Simulation summary

| formula | symmetry | case | functional | remark | As–P distance (4th nearest P atom) [Å] | k_stretch(As–P) for the 4th nearest P [eV/Å²] |
|---|---|---|---|---|---|---|
| zinc-blende gallium phosphide | F-43m, No. 216 | interstitial arsenic atom (As_{i}), q = -1 | GGA-PBEsol | from a small supercell, whose images affect the defect strongly | 3.13 | 1.5 |